Relaxed structures from a DFT study of interstitial Ag in ScAl7N8 (Cm)

They can include metastable forms and reference structures, such as a clean host or a free molecule. Learned potentials proposed many of the starting structures, and made any amorphous part.

A periodic cell (AgAl28N32Sc4, charge -3, net moment 2 μB), relaxed in HSE06:
65
Lattice="-5.0116 6.3218 5.4805 5.0116 6.3218 -5.4805 -5.0257 6.3218 -5.484" pbc="T T T"
Al -0.023 11.012 -8.076
N -0.655 9.426 -7.383
Al -2.509 9.448 -7.348
Al -2.498 12.613 -7.292
N -0.605 12.613 -7.267
Al -2.509 15.779 -7.348
Sc 0.038 9.101 -5.473
Al -4.973 9.416 -5.525
N 2.148 9.395 -5.465
N -3.087 9.49 -5.549
N -2.971 12.613 -5.472
N -3.086 15.737 -5.549
Al -4.973 15.81 -5.525
Sc -5.078 12.613 -5.216
Al -1.056 6.291 -4.874
N -0.509 11.023 -4.652
Al 2.708 7.854 -4.56
N -5.577 10.777 -4.568
Al -2.389 11.009 -4.646
Al -2.388 14.217 -4.646
N -5.577 14.449 -4.568
N -5.33 7.949 -4.43
Al -2.861 8.016 -4.397
N -5.33 17.277 -4.43
N -1.047 7.977 -4.135
Al 0.06 10.993 -2.882
N 1.96 4.732 -2.76
N 1.96 7.851 -2.76
Al -4.956 11.003 -2.77
N -2.974 10.979 -2.845
N -5.823 12.613 -2.805
Al -4.956 14.223 -2.77
N -2.974 14.247 -2.845
Al 0.011 4.731 -2.646
Al -5.035 7.892 -2.596
Al 0.011 7.852 -2.646
N -3.183 4.705 -2.522
N -3.183 7.878 -2.522
N -0.43 12.613 -2.184
Al -2.278 12.613 -2.058
Al -7.47 12.613 -2.036
N -5.667 9.479 -1.902
Al -2.409 3.111 -1.812
N -0.504 3.072 -1.825
N -0.58 6.291 -1.777
Al -2.409 9.471 -1.812
N -0.503 9.511 -1.825
Al -2.487 6.291 -1.748
Ag -4.18 12.613 -0.501
N -2.115 12.613 -0.119
Sc -0.055 12.613 -0.114
Al -4.943 6.291 0.02
N -2.864 9.509 0.015
Sc -4.974 9.803 0.008
N -7.887 12.613 -0.02
N -2.988 6.291 0.078
N -5.52 7.882 0.828
Al -2.401 4.657 0.95
Al -2.401 7.926 0.95
Al -2.304 11.05 0.92
Al -7.873 10.889 1.084
N -6.058 10.928 1.346
Al -4.952 7.912 2.598
N -3.098 4.651 2.71
N -3.098 7.931 2.709

A periodic cell (AgAl28N32Sc4, charge -3), relaxed in HSE06 with forces of up to 0.15 eV/Å left:
65
Lattice="-5.0116 6.3218 5.4805 5.0116 6.3218 -5.4805 -5.0257 6.3218 -5.484" pbc="T T T"
Al -0.023 11.025 -8.093
Al -2.517 9.458 -7.359
N -0.671 9.464 -7.391
Al -2.517 15.768 -7.359
Al -2.504 12.613 -7.307
N -0.603 12.613 -7.269
Sc 0.019 9.098 -5.482
Al -4.97 9.41 -5.508
N 2.14 9.419 -5.465
N -3.073 9.48 -5.54
N -2.964 12.613 -5.481
N -3.073 15.746 -5.54
Al -4.97 15.817 -5.508
Sc -5.056 12.613 -5.19
Al -1.044 6.291 -4.919
Al 2.67 7.852 -4.603
N -5.573 10.778 -4.554
Al -2.383 11.015 -4.644
N -0.513 11.035 -4.632
Al -2.383 14.212 -4.644
N -5.573 14.448 -4.554
N -5.357 7.942 -4.436
Al -2.825 8.001 -4.393
N -5.357 17.284 -4.436
N -1.008 7.945 -4.118
Al 0.075 10.995 -2.877
N 1.927 4.742 -2.784
N 1.927 7.84 -2.784
N -2.97 10.998 -2.841
N -5.768 12.613 -2.765
N -2.97 14.229 -2.841
Al -4.96 10.976 -2.745
Al -4.96 14.251 -2.745
Al -0.007 4.724 -2.606
Al -5.034 7.879 -2.613
Al -0.007 7.859 -2.606
N -3.178 4.702 -2.528
N -3.178 7.881 -2.528
N -0.404 12.613 -2.172
Al -2.235 12.613 -2.068
Al -7.444 12.613 -2.025
N -5.682 9.441 -1.911
Al -2.417 3.101 -1.802
N -0.505 3.064 -1.81
Al -2.417 9.482 -1.802
N -0.505 9.519 -1.811
Al -2.484 6.291 -1.74
N -0.58 6.291 -1.743
Ag -4.245 12.613 -0.649
N -2.149 12.613 -0.146
Sc -0.064 12.613 -0.106
Al -4.951 6.291 0.031
N -2.872 9.486 0.015
Sc -4.993 9.806 -0.002
N -7.88 12.613 -0.019
N -2.991 6.291 0.085
N -5.524 7.869 0.849
Al -2.401 4.654 0.944
Al -2.401 7.929 0.944
Al -2.342 11.052 0.877
Al -7.837 10.903 1.087
N -6.019 10.959 1.362
Al -4.936 7.909 2.603
N -3.08 4.658 2.71
N -3.08 7.925 2.71

A periodic cell (AgAl28N32Sc4, charge +5), relaxed in HSE06 with forces of up to 0.18 eV/Å left:
65
Lattice="-5.0116 6.3218 5.4805 5.0116 6.3218 -5.4805 -5.0257 6.3218 -5.484" pbc="T T T"
Al -0.109 11.212 -8.141
N -0.628 9.499 -7.492
Al -2.637 9.586 -7.266
Al -2.465 12.715 -7.288
N -0.558 12.721 -7.274
Al -2.572 15.773 -7.348
N 2 6.346 -5.483
Al 0.049 6.374 -5.457
Sc 0.033 9.454 -5.51
N 2.091 9.474 -5.487
Sc -4.954 12.663 -5.47
N -2.873 12.674 -5.463
N -3.017 6.286 -5.427
Al -4.958 9.494 -5.397
N -3.013 9.492 -5.446
N -2.644 15.762 -5.351
Al -2.481 7.881 -4.559
Al -2.451 11.082 -4.555
Al -2.076 14.087 -4.59
N -0.605 7.827 -4.522
Al 2.556 7.934 -4.526
N -5.602 7.98 -4.503
N -5.597 11.006 -4.509
N -0.578 11.124 -4.54
N -5.646 14.327 -4.492
N -5.637 17.238 -4.464
Ag -4.144 15.597 -3.757
N -3.111 4.621 -2.765
N -3.129 7.88 -2.759
Al -0.007 7.888 -2.762
Al -5.037 11.075 -2.758
N -3.138 11.093 -2.766
Al -0.02 11.065 -2.78
N -2.694 14.307 -2.815
Al 0.071 4.814 -2.695
N 1.958 4.819 -2.686
Al -5.022 7.938 -2.748
N 1.898 7.896 -2.728
Al -5.967 14.119 -2.676
Al -2.562 9.49 -2.034
N -0.65 12.673 -1.962
N -0.638 6.334 -1.908
N -5.686 9.501 -1.937
N -0.652 9.488 -1.917
N -0.372 3.192 -1.791
Al -2.489 6.371 -1.831
N -5.637 12.58 -1.771
Al -2.556 12.615 -1.842
Al -2.249 3.192 -1.723
Al -7.559 12.45 -1.714
N -2.85 9.501 -0.05
Al -0.921 9.468 -0.119
Sc -4.996 9.579 -0.055
Al -4.927 6.227 -0.017
N -3.005 6.245 -0.027
Sc -0.049 12.623 0.005
Al -2.964 7.842 0.904
Al -2.442 4.696 0.951
N -5.173 7.808 0.97
Al -2.587 11.139 1.004
Al -7.32 11.166 0.962
N -5.476 11.206 1.014
N -3.135 4.705 2.757
N -2.912 7.849 2.82
Al -4.921 7.901 2.829

A periodic cell (AgAl28N32Sc4, charge +5), relaxed in DD-RSH-CAM with forces of up to 0.16 eV/Å left:
65
Lattice="-5.0116 6.3218 5.4805 5.0116 6.3218 -5.4805 -5.0257 6.3218 -5.484" pbc="T T T"
Al -0.119 11.201 -8.167
N -0.621 9.492 -7.505
Al -2.563 15.773 -7.351
Al -2.644 9.585 -7.271
Al -2.458 12.713 -7.295
N -0.556 12.713 -7.287
N 1.977 6.348 -5.48
Al 0.033 6.381 -5.456
N -3.02 9.49 -5.45
Sc 0.036 9.45 -5.519
N 2.095 9.475 -5.481
Al 0.071 12.529 -5.513
Sc -4.932 12.66 -5.478
N -2.847 12.668 -5.465
N -3.014 6.284 -5.428
Al -4.963 9.495 -5.388
N -2.624 15.753 -5.326
Al -2.48 7.88 -4.56
Al -2.445 11.075 -4.554
Al -2.049 14.081 -4.599
N -0.607 7.836 -4.519
Al 2.555 7.933 -4.523
N -5.605 7.977 -4.505
N -5.6 11.015 -4.513
N -0.577 11.114 -4.538
N -5.577 14.341 -4.493
N -5.673 17.263 -4.473
Ag -4.111 15.587 -3.737
N -3.104 4.609 -2.768
Al -5.024 7.942 -2.752
N -3.131 7.878 -2.76
Al -0.011 7.895 -2.758
Al -5.044 11.07 -2.763
N -3.146 11.084 -2.766
Al -0.026 11.06 -2.78
N -2.605 14.283 -2.797
Al 0.066 4.827 -2.699
N 1.949 4.82 -2.682
N 1.893 7.898 -2.722
Al -5.985 14.124 -2.705
Al -2.561 9.484 -2.027
N -0.667 12.686 -1.971
N -0.641 6.343 -1.904
N -5.684 9.501 -1.938
N -0.663 9.495 -1.906
N -0.363 3.2 -1.788
Al -2.486 6.382 -1.824
N -5.644 12.588 -1.783
Al -2.568 12.589 -1.825
Al -2.237 3.207 -1.711
Al -7.553 12.453 -1.715
Al -0.928 9.467 -0.099
Sc -5 9.596 -0.059
N -3.021 6.242 -0.031
N -2.857 9.488 -0.038
Sc -0.047 12.628 0.005
Al -3.074 7.837 0.9
Al -2.443 4.701 0.955
N -5.141 7.805 0.965
Al -2.585 11.145 1.008
Al -7.319 11.165 0.971
N -5.478 11.211 1.012
N -3.145 4.708 2.767
Al -4.93 7.909 2.835
N -2.916 7.854 2.806

A periodic cell (AgAl28N32Sc4, charge +5), relaxed in DD-RSH-CAM with forces of up to 0.12 eV/Å left:
65
Lattice="-5.0116 6.3218 5.4805 5.0116 6.3218 -5.4805 -5.0257 6.3218 -5.484" pbc="T T T"
Al -0.118 11.206 -8.135
N -0.691 9.517 -7.447
Al -2.511 15.777 -7.398
Al -2.705 9.586 -7.264
Al -2.464 12.719 -7.297
N -0.561 12.722 -7.279
N 1.997 6.343 -5.484
Al 0.041 6.376 -5.464
Sc 0.04 9.454 -5.49
N 2.098 9.479 -5.487
Al 0.065 12.535 -5.502
Sc -4.948 12.68 -5.47
N -2.864 12.684 -5.467
N -3.007 6.282 -5.431
Al -4.974 9.496 -5.386
N -3.024 9.493 -5.44
N -2.539 15.782 -5.446
Al -2.475 7.876 -4.56
Al -2.448 11.087 -4.553
Al -2.07 14.095 -4.604
N -0.601 7.826 -4.517
Al 2.56 7.931 -4.532
N -5.602 7.974 -4.51
N -5.592 11.023 -4.519
N -0.581 11.12 -4.527
N -5.603 14.352 -4.463
N -5.671 17.236 -4.448
Ag -4.141 15.603 -3.736
N -3.11 4.628 -2.762
Al -5.008 7.94 -2.762
N -3.123 7.878 -2.767
Al -0.005 7.889 -2.756
Al -5.024 11.091 -2.77
N -3.128 11.096 -2.77
Al -0.007 11.052 -2.765
N -2.624 14.269 -2.785
Al 0.052 4.825 -2.696
N 1.936 4.824 -2.686
N 1.904 7.899 -2.735
Al -6.004 14.132 -2.678
N -5.637 9.508 -1.97
Al -2.565 9.488 -2.033
N -0.641 6.34 -1.9
N -0.66 9.48 -1.9
N -0.61 12.645 -1.938
N -0.37 3.189 -1.792
Al -2.494 6.367 -1.835
N -5.651 12.591 -1.779
Al -2.509 12.594 -1.833
Al -2.25 3.199 -1.72
Al -7.564 12.444 -1.723
Al -0.953 9.452 -0.102
Sc -5.003 9.588 -0.072
N -3.029 6.241 -0.035
N -2.868 9.486 -0.037
Sc -0.033 12.611 0.024
Al -2.437 4.708 0.947
Al -3.066 7.826 0.908
N -5.161 7.811 0.975
Al -2.612 11.136 1.005
Al -7.318 11.171 0.964
N -5.477 11.204 1.012
N -3.126 4.697 2.744
Al -4.938 7.881 2.847
N -2.932 7.856 2.816

A periodic cell (AgAl28N32Sc4, charge +4, net moment 1 μB), relaxed in DD-RSH-CAM with forces of up to 0.14 eV/Å left:
65
Lattice="-5.0116 6.3218 5.4805 5.0116 6.3218 -5.4805 -5.0257 6.3218 -5.484" pbc="T T T"
Al -0.092 11.139 -8.118
N -0.727 9.528 -7.39
Al -2.459 12.714 -7.3
N -0.553 12.697 -7.289
Al -2.632 9.603 -7.214
N 1.996 6.337 -5.483
Al 0.04 6.377 -5.465
Sc 0.013 9.462 -5.485
N 2.085 9.476 -5.492
Sc -4.98 12.688 -5.461
N -2.885 12.695 -5.471
N -2.997 6.281 -5.429
Al -4.986 9.494 -5.393
N -3.063 9.504 -5.407
Sc -5.051 18.923 -5.449
Al -2.484 7.885 -4.557
Al -2.065 14.095 -4.615
N -0.609 7.821 -4.511
Al 2.558 7.929 -4.544
N -5.608 7.969 -4.509
N -5.606 11.017 -4.517
Al -2.461 11.099 -4.549
N -0.591 11.141 -4.518
N -5.783 14.304 -4.496
N -5.665 17.22 -4.453
Ag -4.138 15.555 -3.849
N -3.097 4.664 -2.755
Al -5.003 7.921 -2.763
N -3.119 7.876 -2.763
Al -0.003 7.889 -2.754
Al -5.021 11.094 -2.772
N -3.125 11.106 -2.763
Al -0.002 11.059 -2.765
N -2.643 14.259 -2.793
Al 0.052 4.815 -2.688
N 1.93 4.818 -2.673
N 1.911 7.905 -2.742
Al -5.98 14.19 -2.654
N -5.608 9.503 -1.98
Al -2.58 9.49 -2.032
N -0.634 6.343 -1.901
Al -7.496 9.46 -1.929
N -0.664 9.485 -1.906
N -0.596 12.649 -1.925
N -0.411 3.182 -1.799
Al -2.496 6.344 -1.85
N -5.637 12.61 -1.791
Al -2.488 12.59 -1.823
Al -2.29 3.216 -1.737
Al -7.556 12.462 -1.725
N -2.883 9.511 -0.052
Al -0.971 9.46 -0.111
Sc -5.006 9.566 -0.062
Al -4.927 6.23 -0.015
N -3.028 6.242 -0.038
N -7.503 9.464 0.008
Al -2.446 4.706 0.936
Al -2.892 7.828 0.914
N -5.185 7.805 0.982
Al -2.62 11.13 1.017
Al -7.311 11.162 0.968
N -5.463 11.206 1.013
N -3.116 4.705 2.743
Al -4.907 7.886 2.841
N -2.939 7.861 2.843

A periodic cell (AgAl28N32Sc4, charge +2, net moment 1 μB), relaxed in DD-RSH-CAM with forces of up to 0.13 eV/Å left:
65
Lattice="-5.0116 6.3218 5.4805 5.0116 6.3218 -5.4805 -5.0257 6.3218 -5.484" pbc="T T T"
Al 0.047 11.064 -8.223
N -0.736 9.449 -7.532
N -0.572 12.616 -7.357
Al -2.461 12.651 -7.331
Al -2.693 9.523 -7.101
Al -4.855 15.801 -5.563
Al -0.01 6.347 -5.473
N 1.944 6.43 -5.522
N 2.055 9.402 -5.522
Sc -0.017 9.461 -5.543
Al -0.131 12.522 -5.508
Sc -5.014 12.648 -5.482
N -2.942 12.624 -5.497
N -2.961 15.802 -5.514
Sc -5.017 18.912 -5.47
Al -5.043 9.461 -5.422
N -3.106 9.487 -5.341
Al -2.429 14.194 -4.568
N -0.609 7.835 -4.517
N -5.601 7.942 -4.498
Al -2.486 7.875 -4.507
Al 2.554 7.918 -4.544
N -5.612 10.981 -4.501
Al -2.502 11.071 -4.485
N -0.645 11.067 -4.496
N -5.473 14.375 -4.486
N -5.704 17.183 -4.469
N -3.082 4.657 -2.821
Al 0.023 7.883 -2.762
Al 0.048 11.075 -2.765
N 1.952 4.722 -2.746
Al 0.023 4.751 -2.743
Al -4.987 7.909 -2.733
N -3.073 7.895 -2.674
N 1.932 7.884 -2.745
Al -4.984 11.032 -2.735
N -3.079 11.069 -2.701
Al -4.862 14.146 -2.709
N -3.007 14.224 -2.749
Al -2.489 6.22 -1.971
N -0.615 6.312 -1.933
Al -7.494 9.482 -1.886
N -5.619 9.471 -1.944
N -0.57 12.636 -1.927
Al -7.443 12.683 -1.863
Al -2.458 12.65 -1.862
Al -2.394 3.136 -1.848
N -0.488 3.158 -1.826
Al -2.406 9.526 -1.814
N -0.497 9.482 -1.84
N -5.531 12.634 -1.836
N -3.24 5.774 -0.257
Sc -5.002 9.491 -0.01
N -2.923 9.708 0.024
N -7.97 12.638 -0.014
Ag -2.842 7.619 0.365
Al -2.451 4.584 0.941
Al -7.436 11.068 0.883
Al -2.588 11.283 0.882
N -5.533 7.763 0.951
N -5.568 11.165 0.974
Al -1.687 9.219 1.723
N -3.06 4.764 2.726
Al -4.925 7.879 2.734
N -3.012 8.011 2.821

A periodic cell (AgAl28N32Sc4, charge +1), relaxed in DD-RSH-CAM:
65
Lattice="-5.0116 6.3218 5.4805 5.0116 6.3218 -5.4805 -5.0257 6.3218 -5.484" pbc="T T T"
Al -0.021 11.074 -8.17
N -0.601 9.483 -7.383
Al -2.487 9.482 -7.276
Al -2.416 12.682 -7.272
N -0.508 12.661 -7.285
Al 0.087 6.383 -5.451
N 1.988 6.382 -5.476
Sc 0.037 9.483 -5.456
N 2.098 9.482 -5.477
N -2.888 12.681 -5.456
Al -4.971 9.483 -5.44
N -3.019 9.483 -5.438
Sc -4.983 12.721 -5.446
Sc -4.982 18.888 -5.445
Al -2.434 7.88 -4.555
Al -2.435 11.087 -4.555
N -0.562 7.83 -4.481
Al 2.592 7.933 -4.536
N -5.569 7.954 -4.533
N -5.569 11.012 -4.533
N -0.562 11.135 -4.481
Al -2.184 14.119 -4.507
Ag -4.056 15.811 -4.532
N -5.796 14.294 -4.44
N -5.797 17.315 -4.44
Al -4.953 7.886 -2.782
N -3.076 7.855 -2.772
Al -4.953 11.08 -2.782
N -3.075 11.11 -2.772
N -3.04 4.733 -2.748
Al 0.034 7.901 -2.715
N 1.97 7.919 -2.707
Al 0.034 11.064 -2.715
Al -5.031 14.215 -2.691
N -3.04 14.235 -2.748
Al 0.08 4.781 -2.634
N 1.956 4.774 -2.614
N -5.466 9.483 -2.037
Al -2.613 9.482 -2.009
N -0.6 6.349 -1.88
Al -7.355 9.483 -1.881
N -0.677 9.483 -1.877
N -0.599 12.617 -1.879
Al -2.403 3.162 -1.812
N -0.5 3.161 -1.807
Al -2.48 6.318 -1.83
Al -7.426 12.606 -1.791
N -5.519 12.628 -1.805
Al -2.48 12.648 -1.831
Al -1.061 9.482 -0.064
Al -4.925 6.261 0.03
N -3.023 6.262 0.006
N -7.254 9.482 -0.008
Sc -5.1 9.482 -0.017
N -2.915 9.483 -0.03
N -7.899 12.607 0.025
Al -2.42 4.71 0.944
N -5.338 7.744 1.05
Al -2.668 7.802 1.033
Al -7.193 11.169 0.973
N -5.336 11.222 1.049
Al -2.67 11.164 1.034
N -3.042 4.726 2.773
Al -4.932 7.862 2.847
N -3.056 7.869 2.865

A periodic cell (AgAl28N32Sc4, net moment 1 μB), relaxed in DD-RSH-CAM:
65
Lattice="-5.0116 6.3218 5.4805 5.0116 6.3218 -5.4805 -5.0257 6.3218 -5.484" pbc="T T T"
Al 0.085 11.09 -8.294
Al -2.201 9.526 -7.471
N -0.367 9.47 -7.548
Al 2.406 9.476 -7.452
Al -2.403 12.61 -7.283
N -0.496 12.62 -7.297
Ag -4.008 8.834 -6.019
N -2.848 6.318 -5.469
Sc -5.01 6.415 -5.467
N -2.167 9.541 -5.486
Sc -0.074 9.481 -5.495
N 2.102 9.466 -5.485
Sc -4.986 12.525 -5.47
N -2.898 12.582 -5.465
Al -4.967 15.789 -5.463
N -3.016 15.784 -5.452
Al -2.439 14.179 -4.565
N -5.554 14.251 -4.565
Al -2.234 7.841 -4.501
Al -2.244 11.108 -4.511
N -5.573 17.302 -4.549
N -0.341 7.73 -4.445
Al 2.271 7.748 -4.432
N -5.805 10.992 -4.435
N -0.342 11.216 -4.438
N -5.924 7.869 -4.344
N -3.067 4.78 -2.784
N -3.048 7.903 -2.769
Al -4.991 11.005 -2.763
N -3.059 11.021 -2.784
Al -4.93 14.172 -2.813
N -3.063 14.164 -2.779
Al 0.027 4.737 -2.744
N 1.992 4.732 -2.746
Al -5.004 7.908 -2.745
Al 0.064 11.081 -2.653
Al 0.048 7.85 -2.64
N 1.904 7.856 -2.59
N -0.722 3.193 -1.928
Al -2.489 6.318 -1.854
N -0.613 6.28 -1.9
N -5.611 9.465 -1.919
Al -2.426 9.47 -1.854
N -5.503 12.623 -1.851
Al -2.507 12.604 -1.858
N -0.639 12.623 -1.909
Al -7.499 9.466 -1.812
N -0.522 9.468 -1.824
Al -7.406 12.651 -1.812
Al -4.94 6.36 0.014
N -3.034 6.369 -0.021
Sc -4.974 9.46 0.002
N -2.913 9.466 -0.028
Al -4.965 12.566 -0.006
N -3.065 12.554 -0.031
Al -1.04 3.113 0.135
Al -2.405 7.913 0.897
Al -2.421 11.027 0.9
Al -7.434 11.061 0.917
Al -2.668 4.846 1.026
N -5.578 7.811 0.98
N -5.562 11.113 0.975
N -2.992 7.908 2.721
Al -5.014 7.866 2.753
N -3.072 4.757 2.856

A periodic cell (AgAl28N32Sc4, charge -1), relaxed in DD-RSH-CAM:
65
Lattice="-5.0116 6.3218 5.4805 5.0116 6.3218 -5.4805 -5.0257 6.3218 -5.484" pbc="T T T"
Al 0.089 11.101 -8.353
N -0.412 9.508 -7.632
Al -2.242 9.449 -7.536
N -0.523 12.627 -7.384
Al -2.427 12.625 -7.335
Ag -4.22 9.791 -6.097
N -2.182 9.418 -5.612
Sc -0.074 9.474 -5.576
Al 0.079 6.34 -5.494
N -2.934 6.406 -5.502
N 2.165 9.543 -5.472
Sc -5.021 12.415 -5.47
N -2.889 12.614 -5.514
Al -4.966 15.809 -5.501
N -3.017 15.82 -5.469
Al -2.259 7.879 -4.57
Al -2.363 11.044 -4.606
Al -2.449 14.197 -4.597
N -5.544 14.274 -4.626
N -5.55 17.37 -4.632
Al 2.329 7.812 -4.478
N -0.353 11.191 -4.488
N -0.353 7.791 -4.448
N -5.851 7.954 -4.362
N -6.137 11.374 -4.1
Al -4.927 14.224 -2.867
N 2.003 4.75 -2.817
N -3.056 4.79 -2.807
Al 0.024 4.781 -2.846
N -3.06 7.94 -2.816
N -3.06 11.073 -2.787
N -3.067 14.211 -2.801
Al -4.988 7.936 -2.74
Al 0.038 7.879 -2.657
Al -5.008 11.134 -2.676
Al -0.038 11.094 -2.654
N 1.911 7.894 -2.639
N -0.631 3.127 -2.37
Al -2.427 3.177 -1.986
Al -2.497 6.342 -1.898
N -0.625 6.303 -1.934
N -5.618 9.516 -1.931
Al -2.463 9.493 -1.87
Al -7.416 12.667 -1.854
Al -2.497 12.672 -1.897
N -0.635 12.703 -1.949
Al -7.53 9.504 -1.821
N -0.574 9.478 -1.836
N -5.501 12.745 -1.788
Al -5.015 6.347 -0.094
N -3.123 6.423 -0.107
N -3.029 12.619 -0.054
Sc 0.005 0.171 -0.026
Sc -5.014 9.495 0.027
N -2.941 9.499 -0.046
Al -1.032 3.396 0.633
Al -2.397 7.907 0.833
N -5.603 7.768 0.85
Al -7.461 11.126 0.879
Al -2.405 11.062 0.853
N -5.594 11.225 0.876
Al -2.914 4.97 1.072
Al -4.963 7.856 2.587
N -3.004 7.873 2.645
N -3.216 4.771 2.939

A periodic cell (AgAl28N32Sc4, charge -3, net moment 2 μB), relaxed in DD-RSH-CAM with forces of up to 0.12 eV/Å left:
65
Lattice="-5.0116 6.3218 5.4805 5.0116 6.3218 -5.4805 -5.0257 6.3218 -5.484" pbc="T T T"
Al -0.02 11.012 -8.083
N -0.658 9.43 -7.388
Al -2.51 9.448 -7.347
Al -2.493 12.613 -7.292
N -0.6 12.613 -7.269
Al -2.51 15.778 -7.347
Sc 0.031 9.115 -5.476
Al -4.97 9.418 -5.523
N 2.142 9.395 -5.464
N -3.085 9.492 -5.546
N -2.97 12.613 -5.473
N -3.085 15.735 -5.546
Al -4.97 15.808 -5.523
Sc -5.079 12.613 -5.222
Al -1.05 6.291 -4.872
Al 2.708 7.854 -4.56
N -5.578 10.777 -4.574
Al -2.391 11.013 -4.64
N -0.513 11.027 -4.644
Al -2.391 14.213 -4.64
N -5.578 14.449 -4.574
N -5.332 7.953 -4.432
Al -2.85 8.02 -4.395
N -5.332 17.273 -4.432
N -1.042 7.978 -4.139
Al 0.062 10.996 -2.877
N 1.96 4.732 -2.756
N 1.961 7.851 -2.756
Al -4.964 11.002 -2.777
N -2.976 10.983 -2.841
N -5.823 12.613 -2.813
Al -4.964 14.224 -2.777
N -2.976 14.243 -2.84
Al 0.009 4.733 -2.65
Al 0.009 7.849 -2.65
Al -5.032 7.893 -2.603
N -3.183 4.702 -2.524
N -3.183 7.881 -2.524
N -0.428 12.613 -2.177
Al -7.463 12.613 -2.042
Al -2.274 12.613 -2.048
N -5.669 9.475 -1.907
Al -2.408 3.11 -1.81
N -0.503 3.073 -1.823
N -0.587 6.291 -1.781
Al -2.408 9.473 -1.811
N -0.503 9.51 -1.823
Al -2.492 6.291 -1.748
Ag -4.183 12.613 -0.508
N -2.112 12.613 -0.112
Sc -0.053 12.613 -0.106
Al -4.947 6.291 0.021
N -2.869 9.51 0.017
Sc -4.981 9.79 0.005
N -7.882 12.613 -0.014
N -2.991 6.291 0.077
N -5.524 7.877 0.837
Al -2.4 4.656 0.949
Al -2.4 7.926 0.949
Al -2.304 11.05 0.92
Al -7.861 10.884 1.086
N -6.054 10.927 1.342
Al -4.95 7.908 2.604
N -3.097 4.651 2.708
N -3.097 7.932 2.708

A periodic cell (AgAl28N32Sc4, charge -3), relaxed in DD-RSH-CAM with forces of up to 0.12 eV/Å left:
65
Lattice="-5.0116 6.3218 5.4805 5.0116 6.3218 -5.4805 -5.0257 6.3218 -5.484" pbc="T T T"
Al -0.018 11.034 -8.106
Al -2.518 9.466 -7.359
N -0.679 9.485 -7.41
Al -2.518 15.76 -7.359
Al -2.499 12.613 -7.308
N -0.601 12.613 -7.269
Sc 0.005 9.111 -5.504
Al -4.96 9.397 -5.499
N 2.117 9.414 -5.463
N -3.06 9.478 -5.527
N -2.963 12.613 -5.483
N -3.06 15.748 -5.527
Al -4.96 15.83 -5.5
Sc -5.064 12.613 -5.174
Al -1.024 6.291 -4.909
Al 2.673 7.856 -4.6
N -5.578 10.764 -4.568
Al -2.382 11.024 -4.633
N -0.511 11.041 -4.624
Al -2.382 14.202 -4.633
N -5.578 14.462 -4.569
N -5.38 7.937 -4.438
Al -2.782 8.001 -4.389
N -5.38 17.289 -4.438
N -0.977 7.938 -4.109
Al 0.082 11.002 -2.869
N 1.92 4.747 -2.782
N 1.92 7.835 -2.782
Al -4.978 10.96 -2.759
N -2.969 10.996 -2.838
N -5.763 12.613 -2.836
N -2.969 14.231 -2.838
Al -4.978 14.266 -2.759
Al -0.009 4.714 -2.583
Al -5.029 7.87 -2.625
Al -0.009 7.868 -2.583
N -3.173 4.697 -2.54
N -3.173 7.885 -2.54
N -0.407 12.613 -2.16
Al -2.234 12.613 -2.053
Al -7.408 12.613 -2.02
N -5.691 9.419 -1.93
N -0.504 3.05 -1.798
Al -2.419 3.095 -1.798
Al -2.419 9.488 -1.798
N -0.504 9.533 -1.798
Al -2.488 6.291 -1.741
N -0.589 6.291 -1.738
Ag -4.294 12.613 -0.74
N -2.183 12.613 -0.132
Sc -0.069 12.613 -0.096
Al -4.947 6.291 0.027
N -2.895 9.49 0.018
Sc -5.006 9.793 -0.023
N -7.884 12.613 0.01
N -2.992 6.291 0.081
Al -2.402 4.65 0.947
N -5.523 7.864 0.857
Al -2.402 7.933 0.947
Al -2.338 11.049 0.88
Al -7.794 10.903 1.092
N -5.988 10.966 1.371
Al -4.93 7.902 2.611
N -3.073 4.66 2.72
N -3.073 7.922 2.72

A periodic cell (AgAl28N32Sc4, charge -3), relaxed in DD-RSH-CAM with forces of up to 0.12 eV/Å left:
65
Lattice="-5.0116 6.3218 5.4805 5.0116 6.3218 -5.4805 -5.0257 6.3218 -5.484" pbc="T T T"
Al -0.034 10.999 -8.097
N -0.655 9.41 -7.386
Al -2.512 9.455 -7.348
Al -2.47 12.613 -7.332
N -0.59 12.613 -7.283
Al -2.512 15.772 -7.349
Sc 0.046 9.119 -5.475
Al -5.011 9.466 -5.497
N -3.114 9.526 -5.549
N 2.191 9.466 -5.485
N -2.917 12.613 -5.501
N -3.114 15.701 -5.549
Al -5.012 15.76 -5.496
Sc -4.982 12.613 -5.409
Al -1.09 6.291 -4.808
Al 2.579 7.845 -4.641
Al -2.375 11.014 -4.634
N -0.501 11.038 -4.625
Al -2.375 14.212 -4.635
N -5.566 10.906 -4.545
N -5.566 14.32 -4.545
N -5.33 7.989 -4.438
Al -2.902 8.034 -4.41
N -5.326 17.238 -4.438
N -1.095 8.023 -4.157
Al 0.093 11.003 -2.865
N 1.956 4.727 -2.772
N 1.956 7.856 -2.773
Al -4.944 11.011 -2.765
N -2.975 11.003 -2.826
Al -4.943 14.214 -2.764
N -2.974 14.223 -2.827
Al 0.006 4.707 -2.7
Al 0.006 7.876 -2.698
Al -5.046 7.906 -2.617
N -3.199 4.7 -2.532
N -3.2 7.882 -2.534
N -5.69 12.612 -2.35
N -0.39 12.613 -2.168
Al -7.47 12.613 -1.952
Al -2.232 12.613 -2.044
N -0.602 6.291 -1.879
N -5.666 9.494 -1.906
Al -2.401 3.124 -1.826
N -0.493 3.082 -1.823
Al -2.523 6.291 -1.772
Al -2.401 9.457 -1.826
N -0.493 9.502 -1.822
Ag -4.213 12.614 -0.436
N -2.084 12.613 -0.163
Sc -0.065 12.613 -0.085
Al -4.949 6.291 0.019
N -2.821 9.437 -0.005
Sc -4.967 9.786 0.006
N -7.897 12.614 0.01
N -2.993 6.291 0.066
Al -2.438 11.06 0.838
Al -2.406 4.681 0.93
N -5.512 7.866 0.856
Al -2.406 7.901 0.931
Al -7.917 10.871 1.071
N -6.108 10.882 1.322
Al -4.919 7.902 2.615
N -3.057 4.676 2.709
N -3.057 7.907 2.709
